Calculated properties

We ran r2SCAN+rVV10 on the band of the Si-O stretch of OH bonded to Si (mixed with the motion of the slab's own bonds; the highest in wavenumber of 3 such; one mode per cell) at the reacting site after the step O-H* + Si(nPr)(OMe)3 → O-Si(OMe)3* + C3H8 on α-cristobalite SiO2(101) with 4.9 single silanols per nm² (1.6 nm² cell) (remark: not checked against measurements; the product may have lower forms) and found that its infrared intensity (per cell, field normal to the surface) is 18 km/mol.